First-principles data

compound; case; functional; remark; E_vac − E_VBM [eV]
HfZrSe4; sheet, +1.6% biaxial strain in its plane; HSE06@PBE; -; 6.07
InSbSTe₂; isolated sheet; PBE; doubtful; 5.53
ordered GeS₀.₅Se₀.₅; isolated sheet, biaxial strain ε_∥ = +1%; WC; -; 4.70
MoSeTe; sheet; LAK; -; 5.13
WS₂; isolated sheet; PBE; -; 5.73
Sb₂SeTe₂; isolated sheet, biaxial strain ε_∥ = +1.5%; HSE06@PBE; doubtful; 5.73
YInS2Cl2; sheet; PBEsol; doubtful; 7.13
YOBr; isolated sheet; rev-vdW-DF2; -; 7.37
BiSbSe₃; isolated sheet; PBE+D3(BJ); doubtful; 5.61
ordered VSe₁.₅Te₀.₅; isolated sheet; PBE; doubtful; 5.08
SnSiSSe3; sheet, on the lattice of SnGeSSe3; HSE06; doubtful; 6.54
As₂S₃; isolated sheet, in-plane uniaxial ε = +2%, ⊥ shortest lattice translation; HSE06@PBE; -; 6.27
MoSSe; sheet; WC; doubtful; 5.32
ScSbSeTe2; sheet; PBE; doubtful; 5.75
Sn₃HfS₈; isolated sheet; HSE06@PBE; -; 7.37
Ge₂PBr; isolated sheet, biaxial strain ε_∥ = +1.2%; PBEsol; -; 5.51